DFT results

At the PBEsol level, a (001)-oriented BaAg2TiSe4 surface (I222) (12.6 Å thick) shows an ionization energy of 5.07 eV.
According to PBEsol, an Al substitutional on Cu (Al_Cu) in CuCr2Se4 (I41/amd) (on 1 of 4 sublattice sites) has a lattice constant a of 7.282 Å, a lattice constant c of 10.29 Å, a mean distance from the doped site to its 4 nearest neighbours of 2.399 Å and a change in volume per atom of 2.168 %.
At the HSEsol level, a neutral vacancy on the Al sublattice (V_Al) in InGa2AlO6 (R3) (periodic cell with 40 atoms) shows a calculated widest gap near the Fermi level of 3.073 eV, a calculated gap between filled and empty levels of 0.480 eV, a net spin moment of the cell of 3 μB and a largest spin moment on one atom of 0.515 μB.
At the PBEsol level, a (10-10)-oriented wurtzite germanium carbide surface (d_slab = 11.2 Å, hydrogen termination) shows a calculated smallest direct gap of 2.510 eV.
At the PBEsol level, a neutral vacancy on the Sb sublattice (V_Sb) (site 1 of 2) in a sheet of GST-124 (GeSb2Te4) (periodic cell with 28 atoms) (remark: doubtful) shows a work function of 5.13 eV.
According to WC, a Zn substitutional on Y (Zn_Y) (site 2 of 2) in ScInY2O6 (R3) (x_Zn = 12.5%) has a calculated gap between filled and empty levels of 0.000 eV.
At the rVV10 level, the (001) surface plane of platinum (Pt) (9.9 Å thick) (remark: doubtful: it includes the strain energy of another functional's geometry) shows a surface energy of 2.05 J/m2. In the lab, Pt (Fm-3m) shows a mean surface energy of 2.28 J/m² (polycrystal).
At the PBE+D3(BJ) level, a Cl substitutional on Se (Cl_Se) (site 3 of 3) in In2Ga2Se3Te (P3m1) (on 1 of 12 sublattice sites) shows a calculated gap between filled and empty levels of 0.000 eV.
According to r2SCAN+rVV10, an As substitutional on S (As_S) in K2MnS2 (Ibam) (x_As = 25%) (remark: not the ground state) has a calculated widest gap near the Fermi level of 1.037 eV and a calculated gap between filled and empty levels of 0.000 eV.
According to r2SCAN, a (110)-oriented rock-salt strontium monoxide surface (Fm-3m) (7.2 Å thick) (remark: doubtful: it includes the strain energy of another functional's geometry) has a surface energy of 1.27 J/m2.
According to PBEsol, Ge substituting for N (site 6 of 6) in GaAlN2 (P3m1) (1 in 24) has a substitution energy of 6.30 eV.
According to PBEsol, the (11-20) surface of SrCd2PSb (P3m1) (6.8 Å film) has a mean distance to the nearest neighbour of 2.737 Å, a distance between the film's outermost nuclei of 5.303 Å and a shortest distance between two atoms of 2.584 Å.